DFT results

r²SCAN gives brittle cleavage along a (100) sheet of Sc solutes occupying Cu lattice sites in copper [Fm-3m] (3.92 Sc per nm² or 1 per 4 primitive cells of the plane, neutral cell, cut between atomic planes 1.79 Å apart, with Sc on the relaxed surface after cleaving) a Sc Bader charge of 1.50 e, a minimum Sc-Cu distance of 2.583 angstrom and a signed perpendicular distance Δz of Sc above the outermost atom of the host of 0.49 angstrom. r²SCAN predicts that the Sc(Hf)-Cu(i) associate in baddeleyite-type hafnium oxide (charge -2, atom: Sc with 7 O at 2.12 to 2.33 Å and 1 Cu at 2.55 Å, part of the defect) has a ground-state q_Bader(Sc) of 2.06 e. r²SCAN gives scandium diffusing by the vacancy mechanism in tungsten disilicide [I4/mmm] (on W's site, paired with a vacancy of W) a scandium Bader net charge in the minimum-energy state of 1.33 e, a local magnetic moment on Sc in the most stable configuration of 0 μB, a relaxation volume in the lowest-energy state of 3.3 Å³, a minimum Sc-Si distance in the ground state of 2.62 angstrom and a minimum Sc-W distance in the ground state of 3.20 angstrom. r²SCAN gives B on Mg's site next to Sc on Mg's site in MgO [Fm-3m] (charge 0, atom: Sc with 6 O at 2.02 to 2.48 Å, part of the defect) a ground-state q_Bader(Sc) of 1.90 e. r²SCAN gives the N(O)-V(Sc) associate in C-type scandium oxide (charge +2, on the Sc site with 6 O at 2.08 to 2.16 Å) a net atomic charge from Bader analysis for one Sc atom 3.7 Å from the center of the defect of 2.08 e, a net atomic charge from Bader analysis for one O atom 3.8 Å from the center of the defect of -1.38 e, a net atomic charge from Bader analysis for one Sc atom 4.4 Å from the center of the defect of 2.08 e, an average Bader charge of 2 O atoms 5.0 Å from the defect center of -1.35 e and a net atomic charge from Bader analysis for one O atom 5.2 Å from the center of the defect of -1.36 e.